{"formula": "Y-Pd-Au compound Y3Pd7Au2", "sg": "P4/mmm", "xc": "r2SCAN+rVV10", "theoretical density [g/cm^3]": 11.25, "E_compound − E_competing phases [meV/atom]": -1, "cohesive energy per atom [eV/atom]": 5.21, "total density of states (TDOS) at EF [per eV per atom]": 0.12}
{"formula": "KMn2Bi2", "sg": "I4/mmm", "xc": "r2SCAN+rVV10", "theoretical density [g/cm^3]": 6.59, "E_compound − E_competing phases [meV/atom]": 25, "cohesive energy per atom [eV/atom]": 2.81, "total density of states (TDOS) at EF [per eV per atom]": 0.29}
{"formula": "CsNdW2O8 (cesium neodymium tungsten oxide)", "sg": "C2/c", "xc": "r2SCAN", "theoretical density [g/cm^3]": 7.44, "E_compound − E_competing phases [meV/atom]": -24}
{"formula": "S3Si2Te", "sg": "C2", "xc": "r2SCAN", "theoretical density [g/cm^3]": 3.01, "E_compound − E_competing phases [meV/atom]": 50, "cohesive energy per atom [eV/atom]": 3.96}
{"formula": "B3C12N3PSr2", "sg": "P321", "xc": "r2SCAN", "theoretical density [g/cm^3]": 2.87, "E_compound − E_competing phases [meV/atom]": 3, "cohesive energy per atom [eV/atom]": 6.83, "total density of states (TDOS) at EF [per eV per atom]": 0.14}
{"formula": "SiO2", "sg": "Ia-3d", "xc": "PBEsol", "theoretical density [g/cm^3]": 2.28, "E_compound − E_competing phases [meV/atom]": 10, "measured": "SiO2 (hexagonal quartz-like): density 2.65 g/cm³"}
{"formula": "TlTiSe2 (thallium titanium selenide)", "sg": "P63/mmc", "xc": "PBEsol", "theoretical density [g/cm^3]": 7.54, "E_compound − E_competing phases [meV/atom]": 21, "total density of states (TDOS) at EF [per eV per atom]": 0.65}
{"formula": "NdSmO3 (neodymium samarium oxide)", "sg": "R-3", "xc": "HSE06+D3", "theoretical density [g/cm^3]": 7.21, "E_compound − E_competing phases [meV/atom]": 50}
{"formula": "K-Pt compound K4Pt", "sg": "Cmcm", "xc": "r2SCAN+rVV10", "theoretical density [g/cm^3]": 2.11, "cohesive energy per atom [eV/atom]": 1.97}
{"formula": "MgSnO2 (magnesium tin oxide)", "sg": "Pca21", "xc": "r2SCAN+rVV10", "theoretical density [g/cm^3]": 4.57, "cohesive energy per atom [eV/atom]": 4.87}
{"formula": "Ti-Nb compound TiNb4", "sg": "I4/m", "xc": "r2SCAN", "theoretical density [g/cm^3]": 7.82, "E_compound − E_competing phases [meV/atom]": 21, "cohesive energy per atom [eV/atom]": 6.04, "total density of states (TDOS) at EF [per eV per atom]": 1.52}
{"formula": "TiWO5 (titanium tungsten oxide)", "sg": "Cm", "xc": "r2SCAN", "theoretical density [g/cm^3]": 5.62, "E_compound − E_competing phases [meV/atom]": 97, "cohesive energy per atom [eV/atom]": 6.49}
{"formula": "GeSi4Sn", "sg": "P2/m", "xc": "r2SCAN", "theoretical density [g/cm^3]": 3.60, "E_compound − E_competing phases [meV/atom]": 79, "cohesive energy per atom [eV/atom]": 4.22}
{"formula": "Zn-Ga compound ZnGa7", "sg": "Pm", "xc": "r2SCAN", "theoretical density [g/cm^3]": 6.09, "E_compound − E_competing phases [meV/atom]": 12, "cohesive energy per atom [eV/atom]": 2.66, "total density of states (TDOS) at EF [per eV per atom]": 0.21}
{"formula": "Ir2Te3 (iridium telluride)", "sg": "Pbcn", "xc": "r2SCAN", "theoretical density [g/cm^3]": 11.33, "cohesive energy per atom [eV/atom]": 4.47, "total density of states (TDOS) at EF [per eV per atom]": 0.07}
{"formula": "HfZrN2 (hafnium zirconium nitride)", "sg": "P63/mmc", "case": "spin-unpolarized", "xc": "r2SCAN", "theoretical density [g/cm^3]": 10.40, "cohesive energy per atom [eV/atom]": 7.38, "total density of states (TDOS) at EF [per eV per atom]": 0.061}
{"formula": "BiCoTe (bismuth cobalt telluride)", "sg": "P213", "xc": "r2SCAN+rVV10", "theoretical density [g/cm^3]": 10.26, "E_compound − E_competing phases [meV/atom]": 116, "cohesive energy per atom [eV/atom]": 3.38}
{"formula": "ZrTaB4 (zirconium tantalum boride)", "sg": "P6/mmm", "case": "spin-unpolarized", "xc": "r2SCAN", "theoretical density [g/cm^3]": 9.03, "cohesive energy per atom [eV/atom]": 7.28, "total density of states (TDOS) at EF [per eV per atom]": 0.171}
{"formula": "HgSb2 (mercury antimonide)", "sg": "Pna21", "xc": "r2SCAN", "theoretical density [g/cm^3]": 6.86, "E_compound − E_competing phases [meV/atom]": 48, "cohesive energy per atom [eV/atom]": 1.80}
{"formula": "CuBe4O4F", "sg": "R-3m", "xc": "r2SCAN+U", "theoretical density [g/cm^3]": 3.90, "E_compound − E_competing phases [meV/atom]": 11}
{"formula": "cuspidine-type Ga2Nd4O9", "xc": "HSE06", "theoretical density [g/cm^3]": 6.12, "E_compound − E_competing phases [meV/atom]": 2}
{"formula": "AsSi4Sr3", "sg": "R-3m", "xc": "r2SCAN+rVV10", "theoretical density [g/cm^3]": 3.72, "E_compound − E_competing phases [meV/atom]": 100, "cohesive energy per atom [eV/atom]": 4.10, "total density of states (TDOS) at EF [per eV per atom]": 0.39}
{"formula": "Nb3Si (niobium silicide)", "sg": "I-4", "xc": "r2SCAN", "theoretical density [g/cm^3]": 7.47, "E_compound − E_competing phases [meV/atom]": 47, "cohesive energy per atom [eV/atom]": 6.44, "total density of states (TDOS) at EF [per eV per atom]": 0.69, "measured": "Nb3Si (Ti3P type, P42/n): density 7.53 g/cm³"}
{"formula": "W4ReN3 (tungsten rhenium nitride)", "sg": "P3m1", "xc": "r2SCAN", "theoretical density [g/cm^3]": 17.42, "E_compound − E_competing phases [meV/atom]": 97, "cohesive energy per atom [eV/atom]": 6.99, "total density of states (TDOS) at EF [per eV per atom]": 0.28}
{"formula": "MgO12Sc6Si", "sg": "R-3", "xc": "r2SCAN", "theoretical density [g/cm^3]": 3.85, "E_compound − E_competing phases [meV/atom]": 42, "cohesive energy per atom [eV/atom]": 6.85}
{"formula": "PSSi", "sg": "Pnma", "xc": "r2SCAN", "theoretical density [g/cm^3]": 2.32, "E_compound − E_competing phases [meV/atom]": 69, "cohesive energy per atom [eV/atom]": 4.06}
{"formula": "Ca2In13Sb (calcium indium antimonide)", "sg": "P4/mmm", "xc": "r2SCAN+rVV10", "theoretical density [g/cm^3]": 6.80, "cohesive energy per atom [eV/atom]": 2.81, "total density of states (TDOS) at EF [per eV per atom]": 0.44}
{"formula": "NbIr2B2 (niobium iridium boride)", "sg": "Imm2", "xc": "r2SCAN", "theoretical density [g/cm^3]": 14.31, "E_compound − E_competing phases [meV/atom]": 81, "cohesive energy per atom [eV/atom]": 7.12, "total density of states (TDOS) at EF [per eV per atom]": 0.29}
{"formula": "Cu2S3SiTeZn", "sg": "Cm", "xc": "r2SCAN", "theoretical density [g/cm^3]": 4.65, "E_compound − E_competing phases [meV/atom]": 50, "cohesive energy per atom [eV/atom]": 3.65}
{"formula": "MgHf2N2S2", "sg": "R-3m", "xc": "rev-vdW-DF2", "theoretical density [g/cm^3]": 7.44, "E_compound − E_competing phases [meV/atom]": 10}
{"formula": "Sc-Ir-Al compound ScIr2Al", "sg": "Fm-3m", "xc": "PBEsol", "theoretical density [g/cm^3]": 12.89, "E_compound − E_competing phases [meV/atom]": -10, "total density of states (TDOS) at EF [per eV per atom]": 0.06}
{"formula": "Ti-Nb compound TiNb2", "sg": "P-3m1", "xc": "r2SCAN", "theoretical density [g/cm^3]": 7.31, "E_compound − E_competing phases [meV/atom]": 13, "cohesive energy per atom [eV/atom]": 5.81, "total density of states (TDOS) at EF [per eV per atom]": 1.38}